Calculations on Na2CS3(001) surface (space group C2/c) with r2SCAN+rVV10 yield a surface energy of 0.27 J/m2.
With r2SCAN meta-GGA, we obtain for InSrGe4N7 (space group P31c) (without spin polarization) a formation energy of -0.35 eV/atom.
With r2SCAN+rVV10, we obtain for NaF2 (space group Pnnm) a density of 2.57 g/cm³, an energy above competing phases of 41 meV/atom and a cohesive energy of 2.95 eV/atom.
Calculations on ilmenite-type MnSnO3 (space group R-3) with r2SCAN+U yield a net magnetic moment of 0.00 μB/atom.
Calculations on TiSi2P2SeS(100) surface (space group Pnma) with r2SCAN meta-GGA yield a work function of 3.96 eV.
With r2SCAN meta-GGA, we obtain for Pt2PdSi (space group Pnma) a shear modulus of 43 GPa and a Young's modulus of 119 GPa.
Calculations on half-Heusler ZnNiSb(111) surface with r2SCAN meta-GGA yield an adsorption energy of C by r2SCAN of 3.85 eV, an adsorption energy of CH3 by r2SCAN of 0.37 eV and an adsorption energy of C less that of CH3 by r2SCAN of 3.48 eV.
With optB86b-vdW, we obtain for 1T-ZrSe2 (space group P-3m1) a volume of 25.1 Å³/atom.